r²SCAN predicts that Y6NS5 [C2/m] has an imaginary dielectric function ε_2 (interband only) at 0.5 eV of 58, an imaginary dielectric function ε_2 (interband only) at 0.75 eV of 38, an imaginary dielectric function ε_2 (interband only) at 1 eV of 24, an imaginary dielectric function ε_2 (interband only) at 1.25 eV of 12, an imaginary dielectric function ε_2 (interband only) at 1.5 eV of 6.2 and an imaginary dielectric function ε_2 (interband only) at 2 eV of 2.9.
r²SCAN predicts that Na5VO5 [Pbcm, #57] has a V/N of 13.7 Å³/atom.